First-principles data

formula; case; theory; remark; energy gained by moving F from an interstitial site 7.3 Å into 4H-SiC to the bound site, E_F at the valence-band edge of 4H-SiC [eV]; E_b (positive = bound) vs. F_i at 7.3 Å depth in 4H-SiC, E_F = (E_V + E_C)/2 of 4H-SiC [eV]; F trapping energy relative to the F interstitial 7.3 Å into 4H-SiC (positive = bound), E_F = E_C of 4H-SiC [eV]
C on Si's site with added F near the interface of nitrided SiO2 on the polar faces of 4H-SiC; interface 1 of nitrided SiO₂ on Si-face 4H-SiC (0001), 5.8 Å into the 4H-SiC; DFT (r2SCAN); "one site in one model; not checked against measurements"; 1.27; -0.08; -0.39